Simulation summary

rev-vdW-DF2 predicts that the band of the Ru-C stretch of CH bonded to two C and Ru (mixed with the skeletal bend at C bonded to three C and Ru; skeletal bend at Ru bonded to five C and two O; one mode per cell) at the reacting site after the step O-H* + Ru(EtCp)(dmpd) → O-Ru(dmpd)* + EtCpH (dmpd = 2,4-dimethylpentadienyl) on α-cristobalite SiO2(101) with a single-silanol density of 4.9 nm⁻² (1.6 nm² cell) (remark: not checked against measurements; the product may have lower forms) has an I_IR per cell (E ⊥ surface) of 0.0 km/mol.